DFT results

Crystal; System; Theory; Remark; Binding energy relative to interstitial H 4.9 Å into amorphous In2O3, bound positive, Fermi level at the amorphous In2O3 valence band edge [eV]; Binding energy relative to interstitial H 4.9 Å into amorphous In2O3, bound positive, midgap Fermi level of amorphous In2O3 [eV]; Binding energy versus interstitial H 4.9 Å into amorphous In2O3, positive if bound, n-type limit with E_F at the a-In2O3 CBM [eV]
oxygen vacancy with incorporated hydrogen near the interface between amorphous HfO2 and the amorphous In2O3 beneath it; at a depth of 1.3 Å in amorphous In2O3 from interface 1; DFT-r2SCAN; "one site in one model; a nearby site is lower; a lower state of another sort isn't counted; a lower structure may be missing; the passivant doesn't stay bonded at the defect; its depth differs with its charge; not checked against measurements"; -0.48; -0.48; -0.48